{"formula": "M-terbium orthotantalate", "case": "cobalt incorporated on the tantalum sublattice (Co_Ta), in the growth that favours it most", "xc": "r2SCAN with HSE06 band edges", "formation energy for EF in the middle of the band gap [eV]": 0.67}
{"formula": "Sr2CaBN3", "sg": "P4/mmm", "case": "La on Sr's site, in the growth that favours it most", "xc": "r2SCAN with HSE06 band edges", "formation energy for EF in the middle of the band gap [eV]": 0.00}
{"formula": "Ca2Hf7O16", "sg": "R-3", "case": "Cl on O's site, site 18f at 0.01 0.29 0.96, in the growth that favours it most", "xc": "r2SCAN with HSE06 band edges", "formation energy for EF in the middle of the band gap [eV]": 0.79}
{"formula": "stannite Cu2HgGeS4", "sg": "I-42m", "case": "Li on Hg's site, in the growth that favours it most", "xc": "r2SCAN with HSE06 band edges", "formation energy for EF in the middle of the band gap [eV]": 0.19}
{"formula": "Li4GeO4", "sg": "Cmcm", "case": "Ge on Li's site, site 8e at 0.16 0 0, in the growth that favours it most", "xc": "r2SCAN with HSE06 band edges", "remark": "further charges may be stable", "formation energy for EF in the middle of the band gap [eV]": 2.71}
{"formula": "orthorhombic BiAg2SbSe4", "sg": "Imma", "case": "missing selenium atom (v_Se), site 8h at 0 0.0 0.25, in the growth that favours it most", "xc": "r2SCAN with HSE06 band edges", "remark": "further charges may be stable", "formation energy for EF in the middle of the band gap [eV]": 0.92}
{"formula": "hexagonal In2CaP2", "sg": "P63/mmc", "case": "interstitial hydrogen atom (H_i), in the growth that favours it most", "xc": "r2SCAN with HSE06 band edges", "remark": "further charges may be stable", "formation energy for EF in the middle of the band gap [eV]": 1.77}
{"formula": "cubic AgK2Sb3O9", "sg": "Pn-3", "case": "missing silver atom (v_Ag), in the growth that favours it most", "xc": "r2SCAN with HSE06 band edges", "remark": "further charges may be stable", "formation energy for EF in the middle of the band gap [eV]": 0.68}
{"formula": "tetragonal PdBaTe", "sg": "I41md", "case": "arsenic incorporated on the tellurium sublattice (As_Te), in the growth that favours it most", "xc": "r2SCAN+rVV10 with HSE06 band edges", "remark": "further charges may be stable", "formation energy for EF in the middle of the band gap [eV]": 0.57}
{"formula": "rutile germanium(IV) oxide", "case": "gallium incorporated on the germanium sublattice (Ga_Ge), in the growth that favours it most", "xc": "r2SCAN with HSE06 band edges", "remark": "further charges may be stable", "formation energy for EF in the middle of the band gap [eV]": 0.70}
{"formula": "hexagonal BiB3F12", "sg": "P63/m", "case": "missing fluorine atom (v_F), site 6h at 0.02 0.47 0.25, in the growth that favours it most", "xc": "r2SCAN with HSE06 band edges", "remark": "further charges may be stable", "formation energy for EF in the middle of the band gap [eV]": -0.14}
{"formula": "monoclinic Ag2GeS3", "sg": "Cc", "case": "missing sulfur atom (v_S), site 4a at 0.14 0.08 0.4, in the growth that favours it most", "xc": "r2SCAN with HSE06 band edges", "remark": "further charges may be stable", "formation energy for EF in the middle of the band gap [eV]": 0.68}